First-principles data

r²SCAN+rVV10 run on C28H46Li2N4 (P-1) finished: calculated band gap = 0.66 eV
r2SCAN run on rhombohedral Pd2CuSi4 (R-3m) finished: quadrupole coupling size (Cu) = 17.2 MHz, highest NQR line (Cu) = 8.59 MHz
r2SCAN run on TaNbW4 (C2/m) finished: bulk modulus = 273 GPa
r²SCAN+U+rVV10 run on trigonal YMnInBr6 (P-31c) finished: electron mass (in the ab plane) = 2.1 m_e, electron mass (along c) = 3.5 m_e
r2SCAN run on hexagonal Sc4GaSiN2 (P-6m2) finished: interband ε2 (0.5 eV) = 25, interband ε2 (0.75 eV) = 18, interband ε2 (1 eV) = 22, interband ε2 (1.25 eV) = 44, interband ε2 (1.5 eV) = 20, interband ε2 (2 eV) = 12
r2SCAN run on tetragonal BaPtIn5 (P4/mmm) finished: unscreened plasma energy of free electrons = 5.19 eV, least unscreened plasma energy over polarisations = 4.57 eV, lowest plasmon = 11.39 eV, plasmonic quality −ε1/ε2 at 633 nm = 0.75, sunlight absorbed by an opaque piece = 32 %, daylight through a 10 nm film = 24 %
r²SCAN shifted to the HSE06 gap run on rhombohedral Sr3MgPdO6 (R-3c) finished: refractive index at 589 nm (across c) = 2.11, refractive index at 589 nm (along c) = 2.21
r2SCAN run on orthorhombic RaSrPdF6 (Aea2) finished: formation energy = -3.23 eV per atom